Calculated properties

When HfZrB2 (space group Amm2) is calculated with r²SCAN+SOC (remark: doubtful: it includes the strain energy of another functional's geometry), the energy of mixing from HfB and ZrB in the Cmcm structure is 4.337 meV/atom.